Compound & Symmetry & Theory & Remark & Result \\
\hline
Hf$_8$C$_4$N & R$\bar{3}$m & DFT (r2SCAN) & metallic, and in good metals electrons carry most of the heat & bulk/shear modulus ratio 1.62; longitudinal sound velocity 5.09 km s⁻¹; speed of sound (transverse waves) 2.96 km s⁻¹; Debye sound velocity v$_D$ 3.28 km s⁻¹; T$_{Debye}$ 396 K; amorphous limit of the lattice thermal conductivity 1.0 W m⁻¹ K⁻¹ \\
K3Zn2F9 & P-3m1 & DFT (r2SCAN) & - & density of states at the Fermi level 0.35 per eV per atom \\